When W_{Hf}-V_{O} in monoclinic hafnium dioxide in P21/c, No. 14 (charge 0, spin 1, on the O site with 4 Hf at a mean 2.20 Å, about C1 symmetry, nucleus: Hf with 6 O at 2.02 to 2.24 Å, 3.36 Å from the atom with the most spin) is calculated with HSE06 (remark: hardly checked against measurements for such a metal; the isotropic part lacks core polarization), the isotropic hyperfine coupling constant of ¹⁷⁷Hf is -11.0 MHz and the ¹⁷⁷Hf anisotropic hyperfine parameter b (A∥ = a + 2b) is -0.60 MHz.